Formula, Case, Theory, Remark, Quadrupole coupling C_Q of ⁶⁷Zn [MHz]
amorphous InGaZnO₄ quenched at 3 K/ps, "Zn atom (bonded to 5 O; 3.27 Å from the defect) at an O vacancy (charge 0; the missing O was bonded to 1 In, 1 Ga and 1 Zn; nearest metals In at 1.7 Å, Zn at 2.0 Å, Ga at 2.1 Å, Zn at 2.8 Å and Ga at 3.1 Å)", HSE06 on r2SCAN geometries, "such values missed their lab check; a learned potential made the glass; it may ionize in a larger cell; the sign means little, as η is near 1", -24.4